HSE06-D3(BJ)//r²SCAN+rVV10 with a ωB97M-V cluster correction gives the reaction GeH3(g) + H* → GeH4(g) (abstraction by a radical) at a surface Si atom on hydrogen-covered silicon (111) surface (1.15 nm² cell) (remark: not checked against measurements) a precursor-state adsorption energy before reaction (negative = bound) of -0.28 eV, a reaction energy ΔE, separated reactants → separated products of -0.20 eV, an energy of the adsorbed products relative to the separated reactants, before desorption of -0.41 eV and a desorption energy of the volatile product of 0.21 eV.
r²SCAN+rVV10 gives a zero-bias junction of w-Al0.67Sc0.33N(0001) with Ti-terminated TiN(111) on both sides (8 cation planes thick, ordered alloy with zigzag chains of the rarer cation, rock-salt TiN strained to fit the film, single domain, with Ga in place of all the outermost cations at its top interface, polarized away from the top interface) (remark: not checked against measurements; the electrode is strained by up to 5.6%; an interface reacted; carriers spilled into the film in r2SCAN+rVV10, so barriers and fields reflect a pinned band edge, not the interface) an out-of-plane polarization Pz of the film's central structure, evaluated at zero field with the nonpolar layered hexagonal phase as the reference of 119.9 μC/cm2 and a displacement field D in the middle of the film of 127.4 μC/cm2.
DFT (r2SCAN) predicts that a Ga atom (neighbours O at 1.80, 1.83 and 1.90 Å; H at 1.67 Å; nearest metal Ga at 3.15 Å; 1.67 Å from the defect) at an O vacancy holding one H (charge 0; as H on metal; the missing O was bonded to 2 Ga and 1 Zn; nearest metals Ga at 2.0 Å, Zn at 2.0 Å, Ga at 2.1 Å, Ga at 3.4 Å and Zn at 3.9 Å) in amorphous InGaZnO_x (In/Ga/Zn molar ratio 1/3/2) (remark: a learned potential made the glass; this form is never the stable one in HSE06) has a s-like net spin within the atom's PAW radius of 0.007 electrons, a np↑ − np↓ within the atomic PAW sphere of 0.011 electrons and a d-orbital spin population in the atom's PAW sphere of 0.003 electrons.
harmonic transition-state theory on r²SCAN+rVV10//rev-vdW-DF2 gives the reaction SiH3N(CH3)2* → N(CH3)2* + SiH3* on Si-terminated MnP-type RhSi(011) (axes b < a < c) precovered with 10.1 F per nm² (1.58 nm² cell) (remark: the same calculation in rev-vdW-DF2 missed its lab check on clean surfaces' barriers; the layer has a lower arrangement that the search missed; the barrier may be far too high, as the path may not begin at the reactant's lowest pose; the surface itself rearranges; counts from the reactant's rearranged layer; the top may be too high, as its layer is in a higher form than the reactant's; may include a further rebuilding of the surface; any barrier to entering the layer is left out; only an estimate, as no saddle converged; may be too fast, as any rise to the separated fragments isn't counted; further bonds break past the saddle) a log10 of the reactive sticking coefficient at 300 °C, neglecting site blocking by the layer of -0.1.
r²SCAN on r²SCAN+rVV10 geometries predicts that the reaction Si-O + H2 → Si-H + H-O of one molecule with one Si-O bond in MgSiO3 (amorphous) (at one 1.56 Å bond picked for a low transition state, with the attacked Si bonded to 4 O, and the leaving O to 1 Si and 1 Mg at an angle of 144° to the bond) (remark: not checked against measurements; a learned potential made the glass; the search is unsure in glasses with a metal) has an initial-state energy (molecule next to the bond) referenced to the free gas and the bare glass of -0.03 eV.
DFT (r2SCAN) gives an In atom (bonded to 6 O; 2.90 Å from the defect) at interstitial H (charge -1; as a hydroxyl; nearest metals In at 2.5 Å, In at 2.5 Å, In at 2.7 Å, Zn at 2.8 Å and In at 2.9 Å) in amorphous indium-zinc oxide (1:1 In:Zn) (remark: such values missed their lab check, which had only other elements; a learned potential made the glass; it may ionize in a larger cell; metals trap two of the electrons, and in HSE06 such forms are almost never as stable as charge +1) a ¹¹⁵In NMR quadrupolar coupling parameter C_Q of 185 MHz and a quadrupole asymmetry parameter η of 0.59.
r²SCAN+rVV10 predicts that the band of the Si-O stretch of OH bonded to Si (the higher in wavenumber of 2 such; 2 modes per cell) at the reacting site before the step O-H* + O-Hf(C5H5)(NMe2)2* → (O)2Hf(C5H5)(NMe2)* + HNMe2 (earlier: HfCp(NMe2)3 binds at O-H and loses NMe2 as HNMe2) on amorphous SiO2 with 4.1 OH per nm² (1.5 nm² cell) (remark: such values missed their lab check in r2SCAN+rVV10; one small patch, and a learned potential made the glass) has an ω_harm (lowest mode of the band) of 982 cm⁻¹, a harmonic frequency ω of the band's highest-frequency mode of 1008 cm⁻¹, a harmonic vibrational frequency for an electric field normal to the surface of 1008 cm⁻¹ and an ω_harm (E ∥ surface) of 990 cm⁻¹.
r²SCAN molecular dynamics gives the recoil ejection of F from the surface of rearranged form of amorphous HfO2 with F (kick along the outward normal to the F atom, which has 1 F-Hf bond to the surface and is outermost, 1.19 nm² cell at 0 K, one trajectory after a recoil of 7.929 eV) (remark: the fragment may still share charge with the slab where its flight was stopped; a learned potential made the glass) an attractive force drawing F back to the surface after 6.23 fs of 3.89 eV/Å, an attractive force drawing F back to the surface after 13.47 fs of 2.86 eV/Å, an attractive force drawing F back to the surface after 20.51 fs of 1.96 eV/Å, an attractive force drawing F back to the surface after 30.24 fs of 1.28 eV/Å, an attractive force drawing F back to the surface after 41.34 fs of 0.70 eV/Å and an attractive force drawing F back to the surface after 51.42 fs of 0.49 eV/Å.